Compound & Symmetry & Functional & Remark & Result \\
\hline
Ni₁₅Fe₄Hf & P4/mmm & r²SCAN & - & magnetic moment at the Hf site -0.05 μB \\
MoAc₂YO₆ & P2₁/c & r2SCAN+U & - & closest Mo–O contact distance 2.14 Å; closest Y–O contact distance 2.24 Å; closest Ac–O contact distance 2.49 Å \\
TiP-type HfAs & - & r²SCAN & - & unscreened Drude plasma frequency ħω_p 3.11 eV; smallest eigenvalue of the unscreened plasma frequency tensor 2.39 eV; lowest plasmon energy 19.88 eV; −ε1/ε2 at 633 nm 0.14; percentage of solar radiation absorbed by an opaque slab 45 %; fraction of daylight transmitted by a 10-nm-thick film 31 % \\
BiAg₆Br₁₂ & R3̄ & r2SCAN+rVV10 & - & ⟨V_Bader⟩(Ag) 21.3 Å^3; ⟨V_Bader⟩(Bi) 21.1 Å^3; ⟨V_Bader⟩(Br) 35.7 Å^3 \\
Ir₄MgSc & F4̄3m & r²SCAN & - & shear modulus 84.7 GPa; Young's modulus E 226 GPa; Poisson's ratio 0.33; density 14.1 g cm⁻³; bulk modulus under hydrostatic loading 224 GPa; A^U 0.58 \\
Al₃CuPd₂ & P4/mmm & r²SCAN & - & closest Cu–Al contact distance 2.59 Å; closest Pd–Al contact distance 2.62 Å \\
Zn3Se2S & Cc & r²SCAN & - & ⟨V_Bader⟩(Zn) 14.1 Å^3; ⟨V_Bader⟩(Se) 30.3 Å^3; ⟨V_Bader⟩(S) 26.8 Å^3 \\
In₂Au₂Pd & R3̄m & r²SCAN & - & average QTAIM charge of Pd -0.41 e; average QTAIM charge of Au -0.51 e; average QTAIM charge of In 0.71 e \\
BiNaCl₄ & C2/c & r2SCAN shifted to the HSE06 gap with spin–orbit coupling & - & n∞ 1.92; ε∞ 3.67; index of refraction n for 589 nm light 2.00; double refraction at long wavelengths 0.035; optical birefringence at 589 nm 0.042; V-number 14 \\
InTl₃Li₆ & P2₁/m & r²SCAN & - & closest Li–Tl contact distance 2.84 Å; closest Li–In contact distance 2.90 Å; NN Li–Li separation 2.91 Å \\
Ag₂CaSrF₆ & P2₁/c & r²SCAN & - & silver 4d occupation number per atom 9.9; centre of gravity of the occupied Ag 4d states with respect to the top of the valence band -0.82 eV; fluorine 2p occupation number per atom 5.8; centre of gravity of the occupied F 2p states with respect to the top of the valence band -3.29 eV \\
Dy3Ni13B2 & P6/mmm & r²SCAN & metallic, and in good metals electrons carry most of the heat & Pugh's ratio B/G 2.06; longitudinal speed of sound 5.49 km s⁻¹; vt 2.98 km s⁻¹; average acoustic velocity 3.33 km s⁻¹; T_Debye 427 K; minimum lattice thermal conductivity κ_min 1.2 W m-1 K-1 \\